First-principles data

PBE run on TaNbC in P3m1, (11-20) surface, 7.8 Å film finished: surface energy σ = 3.22 J/m^2